First-principles data

CdPb2S3 in Immm, orthorhombic, -0.8% biaxial strain in the (001) plane
functional: HSE
calculated smallest direct gap: 1.771 eV

SrBiSe3 in C2/m, monoclinic
functional: DD-PBE0+SOC
calculated smallest direct gap: 1.156 eV

FrRbTiCl6 in F-43m, cubic, on the lattice of FrCsTiCl6
functional: DD-r2SCANH
calculated smallest direct gap: 5.395 eV

ScAlN2 in R-3m, rhombohedral, +2.25% shear strain between [1-100] and [11-20]
functional: HSE
calculated smallest direct gap: 3.857 eV

Na2BeGeSe3S in P1, triclinic, +0.75% biaxial strain in the (001) plane
functional: HLE17
calculated smallest direct gap: 2.685 eV

ScAsO3 in R3m, rhombohedral
functional: HSE
calculated smallest direct gap: 5.793 eV

SnPtS4 in Imma, orthorhombic, on the lattice of SnPtSe4
functional: HSE
calculated smallest direct gap: 1.996 eV

wurtzite beryllium oxide, +5.4% shear strain between [11-20] and [0001]
functional: DD-RSH-CAM
calculated smallest direct gap: 11.53 eV
experiment: unstrained BeO (P63mc): band gap 10.5 eV (300 K, average over anisotropy)

Ga4Te3Se in Pm
functional: HSE06+D3(BJ)
calculated smallest direct gap: 1.039 eV

SrPdO3 in P63mc, hexagonal
functional: HSE
calculated smallest direct gap: 3.668 eV

MgZnSn2As4 in I-4, tetragonal
functional: evGW0@r2SCAN
calculated smallest direct gap: 1.042 eV

high-pressure clinoenstatite (magnesium metasilicate) in C2/c, monoclinic, at 8 GPa
functional: HSE
calculated smallest direct gap: 7.099 eV
experiment: MgSiO3 (enstatite, Pbca) at ambient pressure: band gap 8.8 eV (300 K, normal-incidence specular reflectance)

Ba3Mg2As4 in C2/m, at 1.5 GPa
functional: r2SCAN0
calculated smallest direct gap: 1.100 eV

tetragonal scheelite bismuth vanadate in I41/a, tetragonal
functional: HISS
calculated smallest direct gap: 3.872 eV

CaO3 in Aea2, +0.5% biaxial strain in the (001) plane
functional: AK13
calculated smallest direct gap: 3.714 eV

RaSrSTe in R3m, rhombohedral
functional: WC
calculated smallest direct gap: 2.092 eV

wurtzite AlN in P63mc, -2.4% biaxial strain in the (10-10) plane
functional: GGA-PBEsol
calculated smallest direct gap: 4.254 eV
experiment: unstrained AlN (2H, P63mc): band gap 6.2 eV (direct)

Au2ZnSiSe2S2 in C2, monoclinic, on the lattice of Ag2ZnSiSe2S2
functional: rev-vdW-DF2
calculated smallest direct gap: 1.286 eV

AlHCl in I4/mmm, tetragonal, on the lattice of InHCl
functional: DD-r2SCANH
calculated smallest direct gap: 4.212 eV

Al2SnSi3O11 in P1, triclinic
functional: DD-r2SCANH
calculated smallest direct gap: 6.744 eV

Bi3SbO2S4 in Cm, monoclinic
functional: GW (G0W0@r2SCAN)
calculated smallest direct gap: 2.219 eV

Mg2Cd2SeTe3 in Fmm2
functional: HSE
calculated smallest direct gap: 2.229 eV

WMo2Se2Te4 in P-6m2, hexagonal, -4.5% biaxial strain in the (0001) plane
functional: DD-PBE0
calculated smallest direct gap: 1.205 eV

Mg2CdZnS4 in I-42m, tetragonal
functional: LC-ωPBE
calculated smallest direct gap: 8.487 eV